Calculated properties

orthorhombic NaClO4 in Cmcm, compare: mixture
functional: BEEF-vdW
remark: relaxed again to a volume 9% larger than its try's
formation energy in BEEF-vdW: -0.537 eV per atom
spread of the formation energy over BEEF-vdW's ensemble: 0.102 eV per atom
spread of the energy above the mixture of its competing phases: 81 meV per atom
share of the ensemble in which it lies below the mixture of its competing phases: 1 %
measured: formation enthalpy -385.7 kJ/mol

cheremnykhite (Pb₃Zn₃V₂TeO₁₄), compare: elements
functional: BEEF-vdW
formation energy in BEEF-vdW: -1.688 eV per atom
spread of the formation energy over BEEF-vdW's ensemble: 0.190 eV per atom

Na₂NiH₅ in P4/mmm, compare: elements
functional: BEEF-vdW
formation energy in BEEF-vdW: -0.123 eV per atom
spread of the formation energy over BEEF-vdW's ensemble: 0.103 eV per atom

BaAl₂O(BO₃)₂ in R32, compare: mixture
functional: BEEF-vdW
formation energy in BEEF-vdW: -2.876 eV per atom
spread of the formation energy over BEEF-vdW's ensemble: 0.296 eV per atom
spread of the energy above the mixture of its competing phases: 20 meV per atom
share of the ensemble in which it lies below the mixture of its competing phases: 69 %

CrB-type NiB, compare: mixture
functional: BEEF-vdW
formation energy in BEEF-vdW: -0.210 eV per atom
spread of the formation energy over BEEF-vdW's ensemble: 0.100 eV per atom
spread of the energy above the mixture of its competing phases: 21 meV per atom
share of the ensemble in which it lies below the mixture of its competing phases: 43 %
measured: formation enthalpy -46.4 kJ/mol, or -0.24 eV/atom (orthorhombic, 298 K)

Y₂O₂(O₂) in C2/m, compare: mixture
functional: BEEF-vdW
formation energy in BEEF-vdW: -3.012 eV per atom
spread of the formation energy over BEEF-vdW's ensemble: 0.313 eV per atom
spread of the energy above the mixture of its competing phases: 46 meV per atom
share of the ensemble in which it lies below the mixture of its competing phases: 25 %

MoZn₃ in Pm-3m, compare: mixture
functional: BEEF-vdW
formation energy in BEEF-vdW: -0.031 eV per atom
spread of the formation energy over BEEF-vdW's ensemble: 0.050 eV per atom
spread of the energy above the mixture of its competing phases: 47 meV per atom
share of the ensemble in which it lies below the mixture of its competing phases: 52 %

β-B₂O₃, compare: structure
functional: BEEF-vdW
formation energy in BEEF-vdW: -2.294 eV per atom
spread of the formation energy over BEEF-vdW's ensemble: 0.222 eV per atom
spread of the energy above the lower structure in its try's report: 44 meV per atom
share of the ensemble in which it lies below the lower structure in its try's report: 6 %
measured: B2O3 (phase not stated): formation enthalpy -1273 kJ/mol (298 K)